{"formula": "NH2NH* dissociation to NHNH* + H* at the (321) surface of molybdenum", "xc": "optB88-vdW//rev-vdW-DF2", "remark": "not checked against measurements", "reaction energy for separately adsorbed reactants and products [eV]": -0.76}
{"formula": "amorphous HfO2 with 6.7 OH/nm²", "case": "reaction O-H* + HfCp(NMe2)3 → O-Hf(C5H5)(NMe2)2* + HNMe2 (HfCp(NMe2)3 = (cyclopentadienyl)tris(dimethylamido)hafnium) at a full inhibitor layer of pyrrole (bound by pyrrole + OH* → C4H4N* + H2O; 3.3 per nm²), 1.19 nm² supercell", "xc": "HSE06-D3(BJ)//r2SCAN+rVV10", "remark": "not checked against measurements; a surface atom is drawn up, over an unknown barrier; one patch of a glass that a learned potential made; other bonds change too", "energy change of reaction from isolated reactants to adsorbed products [eV]": -0.28, "overall reaction energy, separated reactants to separated products [eV]": -0.34}